With HSE06+D3(BJ), we obtain for monoclinic C₂N₂O₆S₂ (C2/c, #15) (1.5 GPa) (remark: without LO-TO splitting) an ω_max(Γ) of 1790 cm⁻¹.
Calculations on TaNbAsP (Cm) with PBEsol (remark: without LO-TO splitting) yield an ω_max(Γ) of 392 cm⁻¹.
With PBEsol, we obtain for V3MoC4 (I4/mmm) (remark: without LO-TO splitting) an ω_max(Γ) of 703 cm⁻¹.
Calculations on tetragonal Sn₂InPd₁₂ (I4/m, #87) with PET-OMAD-S (machine-learned potential) (remark: without LO-TO splitting) yield an ω_max(Γ) of 194 cm⁻¹.
With r²SCAN, we obtain for tetragonal Bi₅InCa₂ (I4/mmm, #139) (remark: without LO-TO splitting) an ω_max(Γ) of 141 cm⁻¹.
With EAM (force field), we obtain for monoclinic Pd₅Pt₂ (C2/m, #12) (remark: without LO-TO splitting) an ω_max(Γ) of 203 cm⁻¹.
Calculations on tetragonal Ir₉CrV₂ (P4/mmm, #123) with PBEsol (remark: without LO-TO splitting) yield an ω_max(Γ) of 270 cm⁻¹.
With PET-OMat-S (machine-learned potential), we obtain for monoclinic MoLi₂Na₂O₄ (C2/m, #12) (remark: without LO-TO splitting) an ω_max(Γ) of 611 cm⁻¹.